First-principles data

wurtzstannite Cu₂ZnSiSe₄, P = 1.5 GPa; HSE06; onset of the high-absorption region (α ≥ 10/μm): 3.295 eV; reflectance at 589 nm: 24.36 %; real part of the complex refractive index at 589 nm: 2.949; 589 nm extinction coefficient: 0.038; real part of the complex refractive index at 193 nm: 2.623; 193 nm extinction coefficient: 1.562
SnSbSe₂ (P2₁/m), -1.5% biaxial strain parallel to (001), zero out-of-plane strain; PBEsol; average DOS within approximately ±0.2 eV of the Fermi level: 0.221 states/eV per atom; strain energy: 2.051 meV atom⁻¹; average in-plane normal stress (+ tensile, − compressive): -0.509 GPa
Ir-Ni compound Ir₂Ni (C2/m); r2SCAN; total magnetic moment per atom: 0.43 μB/atom
LaPtAu2 (C2/c); r2SCAN+rVV10; average DOS within approximately ±0.2 eV of the Fermi level: 0.372 states/eV per atom